Computed values

ordered Sr0.5Ca0.5S in R-3m by HSE06 hybrid DFT => calculated Eg^dir 4.09 eV, calculated Eg (with SOC) 3.35 eV